Simulation summary

gas-phase reaction CH3OH → HCHO + H2 | ωB97M(2)//PBE0-D3(BJ) (remark: not checked against measurements) | ΔrH(298 K): 93.5 kJ/mol